Crystal	Space group	System	Theory	Remark	Result
HfZrO4	No. 4	Pd interstitial defect, chemically ordered alloy	G0W0 from r2SCAN + r2SCAN relaxation energies	a lower state may be missing; less sure for a partly filled d or f shell; the host's gap may be too narrow; not converged with the cell's size; not checked against measurements	transition level above valence band (+2/+1) 2.46 eV; transition level above valence band (+1/0) 2.81 eV
amorphous multicomponent oxide with In, Ga and Zn cations in a mole ratio of 3:1:1	-	O atom (bonded to 2 In and 1 Zn; 2.78 Å from the defect) at an O vacancy holding two H (charge 0; as two H on metals; the missing O was bonded to 1 In and 2 Ga; nearest metals Ga at 2.0 Å, Ga at 2.2 Å, In at 2.7 Å, In at 3.4 Å and In at 3.6 Å)	r²SCAN	such values missed their lab check; a learned potential made the glass	quadrupole coupling C_Q of ¹⁷O 5.65 MHz; field-gradient asymmetry η 0.09
amorphous indium gallium oxide with an atomic In:Ga ratio of 1:1	-	O atom (neighbours Ga at 1.82 Å (which has 4 O), Ga at 1.89 Å (4 O), In at 2.18 Å (6 O); 3.84 Å from the defect) at an O vacancy holding one H (charge +1; as H on metal; the missing O was bonded to 1 In and 2 Ga; nearest metals Ga at 1.6 Å, In at 2.2 Å, Ga at 2.8 Å, In at 3.4 Å and Ga at 3.6 Å)	r²SCAN	such values missed their lab check; a learned potential made the glass; includes a lasting rearrangement of the glass	quadrupole coupling C_Q of ¹⁷O 3.71 MHz; field-gradient asymmetry η 0.58
ZrSiO4	No. 141	Cr incorporated on the Si sublattice	HSE	this method missed its lab check on levels	zero phonon line (hole capture at charge -1) 3.76 eV; relaxation energy (hole capture at charge -1) 1.25 eV; mean phonon energy (hole capture at charge -1) 85 meV; lower bound on the Huang Rhys factor (hole capture at charge -1) 14.6; classical barrier to nonradiative capture (hole capture at charge -1) 1.26 eV; emission peak if radiative (hole capture at charge -1) 2.51 eV
silyl-transfer reaction CuI + SiHCl3 → Cu(SiCl3) + HI in the gas phase	-	-	ωB97X-D3(BJ)	-	activation entropy at 298 K and 1 bar (from separated reactants, singlet path) -133.4 J/(mol K); zero-point contribution to the activation enthalpy (from separated reactants, singlet path) -7.8 kJ/mol
GaP	-	Li incorporated on the Ga sublattice	DD-RSH-CAM	may be too deep	transition level above valence band (-1/-2) 0.61 eV; transition level below conduction band (-1/-2) 1.70 eV
amorphous gallium zinc oxide with an atomic Ga:Zn ratio of 1:2	-	Zn atom (bonded to 4 O; 3.82 Å from the defect) at an O vacancy (charge 0; the missing O was bonded to 3 Ga and 1 Zn; nearest metals Ga at 1.6 Å, Ga at 1.7 Å, Ga at 2.1 Å, Zn at 2.4 Å and Ga at 3.1 Å)	LAK on r2SCAN geometries	such values missed their lab check; a learned potential made the glass; the sign means little, as η is near 1	quadrupole coupling C_Q of ⁶⁷Zn -25.8 MHz
wurtzite GaN	P63mc	Ca on Ga's site next to Sc on Ga's site, charge 0, spin 1/2, about C1 symmetry, nucleus: Sc with 4 N at 2.01 to 2.08 Å, part of the defect, 4.9 Å from the atom with the most spin	PBEsol on HSE06 geometries	transition-metal guests' couplings missed their lab check	isotropic ⁴⁵Sc hyperfine coupling a -0.44 MHz; axial ⁴⁵Sc hyperfine coupling b (A∥ = a + 2b) 0.09 MHz